Simulation summary

| Crystal | Space group | Case | Theory | Cell volume per atom [A^3/atom] |
|---|---|---|---|---|
| YSnAs2 | P4/mmm | - | PBEsol | 24 |
| AlB5P5As | Pm | +2% uniaxial strain along [010] | PET-OMat-S (machine-learned potential) | 14 |